Computed values

Crystal, Symmetry, System, Method, Remark, Electron work function [eV]
Mg4NiO5 (100), "C2/m, #12", 17.1 Å film, vdW-DF-cx, -, 3.73
Ba2Sr3Pd (100), "Immm, #71", 8.8 Å film, HSE12, -, 2.47
Zr5NiZn4, P4/mmm, "(101) surface, 9.6 Å film", HSE06, -, 3.86
NiIn6Bi2 (10-10), "P-62m, #189", 20.6 Å film, r2SCAN, -, 4.19
ZrTa2Ir2Ga2 (10-11), "R-3m, #166", 7.4 Å film, r2SCAN+SOC, -, 4.67
HfNb2TiO8 (100), "Imm2, #44", 10.1 Å film, PBEsol, doubtful: a label or description may not fit the structure that was computed, 4.04
BaIrRh2In4 (10-10), "R-3m, #166", 3.9 Å film, r2SCAN, -, 3.80
PoGa2Se4 (100), "I4/m, #87", 3.8 Å film, LDA, -, 6.05
HfSbS4, -, "P substituting for S (next to 2 Hf and 1 Sb) in a sheet, 1 in 24", HSEsol, doubtful, 5.98
HfIr2Zn (110), "Fm-3m, #225", 8.8 Å film, vdW-DF3-opt2, -, 4.77
V2W (10-10), "P-3m1, #164", 7.3 Å film, LDA, -, 4.13
Sc6Sn2O, -, "(0001) slab, about 10 Å thick (on the ordered crystal's own axes), with Y for the outermost Sc", HSE06, -, 3.38
Ca2Mg4Zn (0001), "R-3m, #166", 22.2 Å film, HSE06, -, 3.84
SrZn2Sn2, P21/m, "(010) surface, 9.0 Å film", v2-sregTM, -, 3.85
Ti2TaAl3 (010), "Cmmm, #65", 5.9 Å film, r2SCAN, -, 4.13
Nb2S (100), "C2/m, #12", 13.6 Å film, r2SCAN, -, 3.96
Ti6CoCu5 (001), "C2/m, #12", 12.6 Å film, r2SCAN, doubtful, 4.06
BaMn2Ge2 (101), "I4/mmm, #139", 3.8 Å film, HISS, doubtful, 4.43
Ti6BP2, P-62m, "(10-10) surface, 22.6 Å film", PBEsol, -, 3.89
CsCl-type RhGa (110), -, 10.6 Å film, GAM, -, 4.63
Ni5Al3 (100), "Pbam, #55", 9.9 Å film, r2SCAN, -, 4.44
ordered Rb0.5K0.5N2 (010), "C2/m, #12", 4.4 Å film, SOGGA, -, 1.37
ZrPd2In, -, "(110) film, about 9 Å thick, with Cd for the outermost In", r2SCAN, -, 4.04
Y2NiGe6 (010), "Amm2, #38", 7.9 Å film, PBEsol, -, 4.17
Co3Ni (11-20), "R-3m, #166", 6.1 Å film, r2SCAN, -, 4.49
TaCo, Cmcm, "(010) surface, 8.3 Å film", HSE06, -, 3.80
VNi2Ga, Fm-3m, "(110) surface, 8.1 Å film", PBEsol, -, 4.65
ZrVAg (101), "P4/nmm, #129", 11.8 Å film, HSE06, -, 3.87
Au5Zn2Al2 (010), "C2/m, #12", 8.7 Å film, HSE06, -, 4.72
Mg2CoSn (0001), "P63/mmc, #194", 8.6 Å film, N12, -, 2.79
ZnIn2Se4, -, "Ga(Zn) in a sheet, 1 in 4", r2SCAN+D3(BJ), doubtful, 5.38
MAX-phase Ti2GaN (10-10), -, 10.3 Å film, PBEsol, -, 3.91